According to PBEsol, TiNb4CN4 (#12) has a formation energy of -1.26 eV atom⁻¹.

At the PBEsol level, ZrTiN2 (P4/mmm) (-1.6% biaxial strain in the (001) plane) (remark: without LO-TO splitting) shows a highest optical phonon frequency at Γ of 629 cm⁻¹.

At the PBEsol level, Hf3Zr3N4 (#8) shows a formation energy of -1.62 eV atom⁻¹.

In experiments on unstrained MgAg (beta', Pm-3m), the density is 6.111 g/cm³ (single crystal, 77 K). At the PBE level, B2 MgAg (-1.5% uniaxial strain along [110]) shows a ρ_calc of 5.963 g/cm³, a nearest-neighbor distance averaged over all atoms of 2.868 Å, a minimum distance from Mg to its nearest neighbors of 2.868 Å, a d_max from Mg to its first coordination shell of 2.894 Å and a mean transverse strain ε_trans of 0.422 %.